When an ordered monolayer of the carboxylic acid C3H6O2 (R-COOH → RCOO* + H*, R = ethyl, H* on a surface anion) on pristine GaN(10-10) is calculated with r2SCAN+rVV10 on rev-vdW-DF2 geometries (remark: this kind of calculation missed its lab check), the most stable coverage by energy per molecule (among 2.43, 3.04 and 4.06) is 2.43 molecules/nm².
When the point defect Au_{Al} in wurtzite AlN (uncharged, 2 unpaired e⁻) is calculated with r2SCAN (remark: rough, as its electronic state depends on the k-points), the Au off-site displacement Δr is 0.13 Å.
We ran harmonic transition-state theory on RPBE//rev-vdW-DF2 on the Ru(C6H6)_ads → Ru_ads + C6H6_ads step on the Al/Ru-terminated RuAl(110) surface and found that its log10 of the forward rate constant in s⁻¹ at 200 °C is -5.0, its log10 of the forward rate constant in s⁻¹ at 300 °C is -2.1, its log10 of the forward rate constant in s⁻¹ at 400 °C is 0.0 and its log10 kb (s⁻¹ per site, unit coverages) at 300 °C is 8.0.
We ran B2GP-PLYP-D3(BJ)//ωB97X-D3(BJ) on gaseous TeCl(OSiMe3) (name: chloro(trimethylsiloxo)tellurium) (remark: not checked against measurements) and found that its first vertical ionization energy is 8.18 eV, its adiabatic ionization energy (AIE) is 7.89 eV, its E(neutral) − E(anion) with both at the neutral equilibrium geometry is 0.40 eV, its EA_ad is 2.16 eV and its vertical detachment energy of the anion is 3.39 eV.
When the reaction TiCl4 → TiCl3* + Cl* (dissociative adsorption) on bare amorphous InGaZnO4 (1.16 nm² cell) is calculated with RPBE//r2SCAN+rVV10 (remark: not checked against measurements; one patch of a glass that a learned potential made), the binding energy of the reactant to the surface (negative if bound) is -0.97 eV, the E_rxn of the product vs. separated reactants is -0.96 eV and the reaction energy referenced to the separated reactants, for the most favourable site found is -1.25 eV.
We ran r2SCAN+rVV10 on r2SCAN geometries on an extra Ti atom in hydrogenated amorphous silicon nitride (SiN:H) with 20% H (charge +3, Fermi level at mid-gap, mean over cells' lowest sites) (remark: not checked against measurements; the glass is a bond-switching model) and found that its E_sol (ref. bulk Ti) is 2.20 eV and its solution energy referenced to the isolated Ti atom is -2.67 eV.
We ran HSE06 on a vanadium-on-B substitution in zinc-blende BN (net spin moment: 0 μB for charge +2, 1 μB for charge +1) (remark: such energies were too low in their lab check) and found that its vertical optical emission energy, conduction band to defect, charge +2 before capture is 4.99 eV and its vertical photoionisation energy for hole release from charge state +2 is 0.80 eV.
We ran HISS on a Si dangling bond (backed by three Si, a centre of the Pb family) near the interface of SiO2 on Si(001) (model 3) (0.9 Å into the Si from interface 1, total charge +1, reaction: Si-F → bare Si + F in a nearby bond) (remark: one path at one site in one model; more than one step, with one saddle converged; not checked against measurements) and found that its activation energy for the reverse reaction, Ea,r is 1.93 eV.
We ran PBEsol on C migration along the Σ5 (310)[001] symmetric tilt grain boundary in fcc Ir (remark: the same calculation in r2SCAN missed its lab check) and found that its activation energy for diffusion along [001] (including any defect formation energy) is 0.77 eV, its activation energy for diffusion along [1-30] (including any defect formation energy) is 1.08 eV, its change in diffusion activation energy from bulk to boundary (direction of lowest activation energy) is -0.97 eV and its activation enthalpy of s·δ·Dgb relative to volume diffusion, lowest-energy direction is -2.82 eV.
When the aqueous conversion of [Zr(C6H5O3)(OH)3(H2O)] (distorted octahedral, singlet, ligand bound by 1 carbonyl O and 1 phenolic O) to [Zr(C6H5O3)(OH)3] (trigonal bipyramidal, singlet, ligand bound by 1 carbonyl O and 1 phenolic O) (balanced by liquid water; ligand, in any protonation state: maltolate) is calculated with ωB97M-V/SMD//B3LYP-D4 with no outer waters (remark: not checked against measurements), the standard Gibbs energy change at 25 °C is 14.0 kJ mol⁻¹.
We ran r2SCAN+rVV10//rev-vdW-DF2 on the reaction NiCp(NO)* → Ni(cyclo[CCHCHCHCH])(NO)* + H* on Al-terminated NiAl(100) (remark: the same calculation in rev-vdW-DF2 missed its lab check; it probably has a faster way to split) and found that its energy of the activated complex relative to the reactant in the gas phase is -2.74 eV.
We ran rev-vdW-DF2 on the reaction Al(CH3)3* → Al(CH3)2* + CH3* on Al-terminated γ-TiAl(110) precovered with 17.5 F per nm² (lateral cell area: 1.37 nm²) (remark: the layer has a lower arrangement that the search missed; the barrier may be too high, as the path starts above the reactants' lowest state; the surface itself rearranges; the search may have missed a lower arrangement of the layer; may include a further rebuilding of the surface) and found that its stretched Al-C bond length in the TS geometry (bond breaking) is 3.57 Å, its transition-state imaginary-mode wavenumber with immobile slab atoms, sign dropped is 42 cm^-1, its total net Bader charge of the adsorbed species in the TS geometry is 0.24 e and its ΔE_ZPE‡ for the forward reaction is 0.03 eV.
We ran PBE0-D3(BJ) on r2SCAN+rVV10 geometries on the reaction Si-O + HCl → Si-Cl + H-O of one molecule with one Si-O bond in amorphous SiOCN with 11% H (modelled as Si40O40N18C10H14) (at the bond with the lowest transition state found) (remark: barely checked against measurements; the glass is a bond-switching model; probably about 0.2 eV too low, to judge by coupled cluster on molecules) and found that its reaction barrier measured from the molecule's most stable state beside the bond is 0.97 eV.
When a single Ni adatom on Cu(100) under 1.5% of biaxial tension is calculated with r2SCAN+rVV10, the energy change when the adatom swaps with a surface atom is -0.337 eV.
We ran HSE06 on the point defect Re_{Be} in bromellite (BeO) (remark: spin-orbit coupling matters here, and is left out; less sure for a partly filled d or f shell; a charge may not be stable; the carriers may be the host's own; the host's gap may be too narrow) and found that its (+4/+3) level relative to the valence band maximum is 0.23 eV and its (+4/+3) level's depth below the conduction band minimum is 9.33 eV.
When C on Si's site next to Mg on Si's site in 4H-SiC (P63mc) (4H polytype, charge -2, on the Si site with 4 C at 1.88 to 1.89 Å) is calculated with r2SCAN, the mean Bader charge on 2 Si atoms at 3.4 Å from the defect centre is 2.72 e, the net Bader charge of one carbon atom located 3.5 Å from the centre of the defect is -2.76 e, the mean Bader charge on 2 Si atoms at 4.0 Å from the defect centre is 2.70 e, the mean Bader charge on 2 Si atoms at 4.1 Å from the defect centre is 2.74 e and the net Bader charge of one silicon atom located 4.5 Å from the centre of the defect is 2.72 e.